First-principles data

1. sodium gallate in #122, -1% isotropic strain within the (100) plane: DFT-r2SCAN (remark: without LO-TO splitting) highest phonon wavenumber at q = 0 (without LO–TO splitting) 741 cm^-1
2. Pb2MgSnTe4 in R3m, +2% biaxial strain in the (11-20) plane: DFT-r2SCAN (remark: without LO-TO splitting) highest phonon wavenumber at q = 0 (without LO–TO splitting) 201 cm^-1